Simulation summary

Ti8C4N (R-3m) by r2SCAN meta-GGA -> Fermi-level density of states 0.39 per eV per atom
orthorhombic YHfIr (Pnma, orthorhombic) by r2SCAN meta-GGA -> Fermi-level density of states 0.79 per eV per atom
rhombohedral Y3Co7Cu2 (R-3m, rhombohedral) by r2SCAN meta-GGA -> Fermi-level density of states 0.47 per eV per atom
orthorhombic ScFeGe3 (Pbcm, orthorhombic) by r2SCAN meta-GGA -> Fermi-level density of states 0.45 per eV per atom